Calculated properties

CH3CH2I* → CH2CH2I* + H* on Ru(0001) precovered with 9.8 CO/nm², 1.02 nm² cell by r2SCAN+rVV10//rev-vdW-DF2 (remark: the same calculation in rev-vdW-DF2 missed its lab check on clean surfaces' barriers; only an estimate, as no saddle converged; the clean surface's value is doubtful; further bonds break past the saddle) -> energy of the transition state less that on the clean surface, both relative to the gas 1.04 eV
reaction chd* → cyclo[CH2CHCHCHCHCH]* + H* on Mo(110) precovered with 10.7 F per nm², 1.12 nm² cell, chd: 1,3-cyclohexadiene by rev-vdW-DF2 (remark: this method missed its lab check on clean surfaces' barriers; the layer has a lower arrangement that the search missed; the layer rearranges into a higher form than its reference, and a lower one may exist) -> energy of the transition state less that on the clean surface, both relative to the gas 0.45 eV
the reaction Si3H8* → SiH3SiH2* + SiH3* on Ni/Si-terminated NiSi(111) precovered with 1.9 (Cp) per nm², 1.54 nm² cell by optB88-vdW//rev-vdW-DF2 (remark: the same calculation in rev-vdW-DF2 missed its lab check on clean surfaces' barriers; the clean surface's cell may differ in width) -> energy of the transition state less that on the clean surface, both relative to the gas 0.05 eV
CH3CH2I* → C2H5* + I* on Ir(111) precovered with 7.8 CO/nm², 1.03 nm² cell by r2SCAN+rVV10//rev-vdW-DF2 (remark: the same calculation in rev-vdW-DF2 missed its lab check on clean surfaces' barriers; the barrier may be too high, as the path starts above the reactants' lowest state; the layer rearranges into a higher form than its reference, and a lower one may exist; further bonds break past the saddle) -> energy of the transition state less that on the clean surface, both relative to the gas 0.89 eV